cubic Hf4Zr4Ir4Co3Ni (P-43m) | DFT-PBEsol (remark: not the ground state) | atomic volume: 16.5 Å3/atom